r2SCAN predicts that Zr3Ag5 (P4/mmm) has a per-atom electron population of the occupied Zr(4d) states of 3.1, a centroid of the occupied Zr 4d PDOS (EF = 0) of -1.37 eV, a per-atom electron population of the occupied Ag(4d) states of 9.8 and a centroid of the occupied Ag 4d PDOS (EF = 0) of -4.94 eV.

r2SCAN predicts that YAgZnF6 (#163) has an ab-plane hole mass of 12 m_e and a mh* along c of 9.0 m_e.